First-principles data

| Compound | Symmetry | System | Functional | Remark | Result |
|---|---|---|---|---|---|
| amorphous In-Ga-Zn oxide (In:Ga:Zn = 1:4:1) | - | O atom (bonded to 1 In and 2 Ga; 2.95 Å from the defect) at an O vacancy holding one H (charge -1; as H on metal; the missing O was bonded to 1 In, 2 Ga and 1 Zn; nearest metals Ga at 1.7 Å, Zn at 2.1 Å, In at 2.3 Å, Ga at 2.6 Å and Ga at 3.4 Å) | r2SCAN | such values missed their lab check; a learned potential made the glass; metals trap two of the electrons, and in HSE06 such forms are almost never as stable as charge +1; includes a lasting rearrangement of the glass | NQCC C_Q for ¹⁷O 6.14 MHz; quadrupole asymmetry parameter η 0.48 |
| C | No. 227 | silicon–vacancy pair, charge -1, spin 1/2, about C2h symmetry, nucleus: C with 3 C at 1.51 to 1.54 Å and 1 Si at 1.98 Å, with the most spin, mean of 4 alike | PBEsol on HSE06 geometries | - | A_iso(¹³C) 52.5 MHz; b(¹³C) (where A∥ = a + 2b) 16.0 MHz; atomic spin population (Voronoi partitioning) 0.141 electrons |
| bond-breaking step HCHO* → HCO* + H* on chlorine-precovered rhodium (111), 6.0 Cl nm⁻² | - | lateral cell area: 1.01 nm² | RPBE//rev-vdW-DF2 | - | reaction barrier measured from the adsorbed reactant 0.36 eV; reverse Ea relative to isolated adsorbed products 0.63 eV; change in transition-state energy from the clean surface, with both energies relative to the gas 0.60 eV |
| W substituting on the Al site at the (211) twin interface in the θ phase CuAl2 | - | area per solute atom of 0.74 nm² | RPBE | not checked against measurements | energy change on moving the solute from a substitutional site in bulk CuAl2 to the most stable segregation site -0.76 eV |
| Zn4SeS3 | No. 215 | substitutional nitrogen on the sulfur site, alloy with ordered site occupancies | HSE06 | a charge may not be stable; not checked against measurements | most positive stable charge state 1 e |
| amorphous SiO2 surface at a coverage of 4.1 OH per nm² | - | I atom (in I2Si; bonded to Si; one of 2 alike) of the adsorbed product of the step O-H* + O-SiI3* → (O)2SiI2* + HI (earlier: SiI4 binds at O-H and loses I as HI), adsorbed at a surface density of 0.69 × 10¹⁴ per cm² | PBEsol ΔSCF on r2SCAN+rVV10 geometries | its lab check passed, but had no case like this; one small patch, and a learned potential made the glass; the surface is metastable, as it has a lower form; the product may have lower forms | EB(I 3d5/2) (adsorbate-free surface E_vac = 0, calibrated to one experimental line) 626.21 eV |
| clean Si(001)-(2×1) under +1.5% biaxial strain | - | neutral S atom on Si's site, lateral cell area of 2.44 nm² | rev-vdW-DF2//r2SCAN+rVV10 | r2SCAN+rVV10 missed its lab check; includes a rearrangement of the surface; its electronic state is in doubt; may include the trapping of the dopant's carrier; the reference's carrier lies at the surface, so it depends on that one's depth | layer-9-to-layer-2 segregation energy, negative values favour segregation -1.07 eV; segregation energy from the ninth to the third atomic layer (between the dimer rows), negative if favourable -0.15 eV; E(layer 4, under a dimer row) − E(layer 9) -1.54 eV |
| monoclinic ZrO2 | - | substitutional hafnium on the zirconium site adjacent to a native oxygen interstitial, charge -1, spin 1/2, about C1 symmetry, nucleus: O with 1 Hf at 2.05 Å and 2 Zr at 2.07 to 2.12 Å, 4.48 Å from the atom with the most spin | PBEsol on HSE06 geometries | this charge is never the stable one | isotropic part of the ¹⁷O hyperfine tensor -5.07 MHz; uniaxial hyperfine constant b of the oxygen-17 nucleus (A∥ = a + 2b) -4.42 MHz; electric quadrupole interaction constant eQV_zz/h of O-17 -0.65 MHz; atomic spin population (Voronoi partitioning) 0.028 electrons |
| clean GaN(10-10) slab | - | Ga atom (bonded to 3 C, and to N of the surface) of intact adsorbed GaMe3, adsorbed at a surface density of 1.01 × 10¹⁴ per cm² | HSE06 ΔSCF on r2SCAN+rVV10 geometries | its lab check passed, but had no case like this; its calibration, in a metal, may not carry over; at best metastable, as a reacted form is lower | EB(Ga 2p3/2) (adsorbate-free surface E_vac = 0, calibrated to one experimental line) 1120.85 eV |
| clean alpha-Al2O3 (0001) | - | reaction BCl3 → BCl2* + Cl* (dissociative adsorption), lateral cell area of 1.37 nm² | r2SCAN+rVV10 | the product has a lower form | B-O bond length of the newly formed bond in the product 1.31 angstrom; Cl-Al bond length of the newly formed bond in the product 2.13 angstrom |
| Cu_Ga with added H near the a-HfO2/a-InGaZnO4 interface | - | 3.1 angstroms inside the InGaZnO4 (amorphous) from interface 1 | r2SCAN | one site in one model; not checked against measurements | E_reaction (passivation, H2 reservoir) at EF = E_midgap of amorphous InGaZnO4, negative for exothermic -2.03 eV |
| β-Ga2O3 | C2/m | Ca on Ga's site next to a vacancy of Ga, charge -1, spin 1/2, on the Ga site with 4 O at a mean 1.84 Å and the Ga site with 6 O at a mean 2.00 Å, about C1 symmetry, nucleus: Ga with 4 O at 1.80 to 1.97 Å, 2.71 Å from the atom with the most spin | DD-PBE0 on HSE06 geometries | - | nuclear quadrupole coupling constant (NQCC) of gallium-69 47.4 MHz; atomic spin population (Voronoi partitioning) -0.003 electrons |
| hydrolysis of the Mo–O bond in the MoO3 cluster model MoO2(OH)-OMoO2OH by H2O in aqueous solution | - | 1 extra explicit H2O, pure water, hydrolysis | r2SCAN-D4/SMD//B3LYP-D4 | this method missed its lab check; the change with temperature is unreliable; the metal has fewer neighbors than in many solids, so may react far more easily than its film; the metal may hold too few waters; ωB97M-V's barriers on metals are below measured ones; forms with a further bridge, which can be much lower, were left out | log₁₀(k_TST/s⁻¹) per bond (pure H₂O, 80 °C) 8.8; log₁₀(k_TST/s⁻¹) per bond (pure H₂O, 160 °C) 8.0 |
| cubic In2O3 | - | substitutional tin on the indium site adjacent to an indium-site vacancy, on In bonded to 6 O at 2.18 Å on average and In bonded to 6 O at 2.19 Å on average, magnetization 1 μB per cell at charge +1 and 0 μB per cell at charge 0 | r2SCAN | one charge is never the lowest (negative U); a lower electronic state was found; the host also self-traps holes; from an extrapolated curve; such barriers missed their lab check, and real ones can be far lower | classical barrier for hole capture at charge state 0 (configuration-coordinate diagram) 0.00 eV |
| In-Ga-O in the amorphous phase (In:Ga at. ratio 1:2) | - | O atom (bonded to 3 Ga; 3.15 Å from the defect) at an O vacancy holding two H (charge +2; as one H on metal and a hydroxyl; the missing O was bonded to 3 Ga; nearest metals Ga at 2.0 Å, Ga at 2.1 Å, Ga at 2.3 Å, Ga at 2.8 Å and Ga at 3.1 Å) | HSE06 on r2SCAN geometries | such values missed their lab check; a learned potential made the glass | NQCC C_Q for ¹⁷O 5.69 MHz |
| InAlP2 in the P-4m2 structure with 12.5% Be occupancy of the In sublattice (1.4×10²¹ cm⁻³) | - | ordered-alloy model without spin-orbit coupling, periodic arrangement of neutral dopant atoms, undoped bulk r2SCAN cell dimensions | HSE06 on r2SCAN geometries | not checked against measurements | Fermi energy below the valence band edge for jellium doping of the pure host to the same hole density 0.317 eV |
| ferroelectric Pca2_1 Hf0.5Zr0.5O2(001) film sandwiched between Ta-terminated TaN(111) electrodes under short-circuit conditions | - | 8 cation planes thick, ordered alloy, rock-salt TaN strained to fit the film, abrupt single-domain model, polarization counted from cubic fluorite, with 1 O added for each outermost cation at its top interface, at the top electrode | RPBE on r2SCAN+rVV10 geometries | the same calculation in r2SCAN+rVV10 missed its lab check; an electrode reconstructed; includes any change in the interface's bonding | switching-induced shift of the electron injection barrier (P away from minus toward the electrode) 0.11 eV |
| RuAl(001)/KNbO3(001)/RuAl(001) capacitor (P4mm film, Ru-terminated electrodes) under short-circuit boundary conditions | - | 16 cation planes thick, NbO2 bottom and KO top terminations, RuAl electrodes in the CsCl structure coherently strained to the film, atomically sharp monodomain model, downward polarization (away from the top interface) | RPBE on r2SCAN+rVV10 geometries | the same calculation in HSE06 missed its lab check; the electrode is strained by up to 5.8%; sensitive to the k-mesh; carriers spilled into the film in r2SCAN+rVV10, so barriers and fields reflect a pinned band edge, not the interface | EC − EF at the interface that the polarisation points away from 0.08 eV; Φn (P pointing toward the interface) -0.39 eV; p-type Schottky barrier with polarisation pointing away from the interface 1.56 eV; hole barrier height for polarization directed toward the interface 2.03 eV |
| tetragonal P42/nmc ZrO2 co-doped with Y on 6.25% of cation sites and Cl on 3.12% of anion sites | - | fully relaxed, single Zr30Y2O62Cl2 SQS | PBEsol | not checked against measurements | smallest of the three pseudocubic lattice parameters 5.123 angstrom; intermediate-length cell edge in the pseudocubic setting 5.142 angstrom; length of the longest pseudocubic cell edge 5.250 angstrom |
| bare Pt(111) slab | - | surface Pt atom (bonded to 9 Pt, and to Mo of the adsorbate; 0.2 Å above the adsorbate-free surface's top heavy atom) beside the adsorbed product of the step MoF6 → MoF5* + F*, adsorbed at a surface density of 0.94 × 10¹⁴ per cm² | RPBE ΔSCF on r2SCAN+rVV10 geometries | its lab check passed, but had no case like this; the program warned about the relaxation's electronic state; the product may have lower forms | EB(Pt 4f7/2) (EF = 0, calibrated to one experimental line) 71.60 eV; ΔEB(Pt 4f7/2) relative to the substrate line 0.54 eV |
| hydroxylated monoclinic HfO2(-111), with 2.3 terminal OH and 2.3 bridging OH per nm² | - | band of the O-H stretch of OH bonded to two Hf (2 modes per cell) at the reacting site before the step O-H* + HfCp2Cl2 → O-Hf(C5H5)2Cl* + HCl, 1.3 nm² cell | rev-vdW-DF2 | other bonds also changed, which the equation doesn't show | mean bond length ⟨r⟩ of the stretching bonds 0.975 angstrom |
| nitrided SiO2 layer on the basal faces of 4H-SiC | - | O atom (bonded to 2 Si at 1.59 to 1.60 Å with an angle of 139°; 4.8 Å from the defect's centre; 3.5 Å into the amorphous SiO2 from the interface at the C face (000-1) of 4H-SiC) at an O vacancy (charge 0; 4.3 Å into the amorphous SiO2 from the interface at the C face (000-1) of 4H-SiC) in a stack | r2SCAN ΔSCF on HSE06 geometries | atoms' shifts narrowly missed their lab check; one small model of the interface | O 1s chemical shift relative to the same atom in the absence of the defect -0.01 eV |
| Si | No. 227 | Zn on an interstitial site at the Shockley partial with a 90° angle between Burgers vector and dislocation line, Burgers vector 1/6⟨112⟩, line along ⟨110⟩, glide plane (111), core structure: glide set, with the single-period reconstruction, one defect per 15.4 Å of line | HSE06 on r2SCAN geometries | not checked against measurements | lowest-formation-energy charge state in the dislocation core, EF at midgap 0.00 e; stable q (bulk site, EF − EV = Eg/2) 1 e; +2/+1 charge-state transition energy at the dislocation core, referenced to the bulk valence band edge 0.15 eV; +1/0 charge-state transition energy at the dislocation core, referenced to the bulk valence band edge 0.49 eV; bulk defect level (+2/+1) above Ev 0.34 eV; bulk defect level (+1/0) above Ev 0.74 eV |
| SiC | No. 186 | Nb_Si at the Si core of the vacancy-type Frank partial dislocation, 4H polytype, b = 1/4[0001], ξ along ⟨11-20⟩, faulted (0001) plane, lowest-energy core among those searched, 12.3 Å line length per defect | r2SCAN | not checked against measurements | +1/0 charge-state transition energy at the dislocation core, referenced to the bulk valence band edge 1.29 eV; bulk defect level (+1/0) above Ev 1.78 eV; bulk defect level (0/-1) above Ev 2.43 eV |